DFT results

According to r2SCAN+rVV10, a free-standing (-111) film of 6 cation layers cut from monoclinic (P21/c) HfO2 (bare, doped with 1 Be for Hf and 1 O vacancy per 44 Å² cell, dopants in the second cation layer) (remark: not checked against measurements; includes a move of the O vacancy to the surface) has a shortest distance from Be to O vacancy of 4.78 Å and a mean change in the bond vectors far from the dopants of 0.03 Å.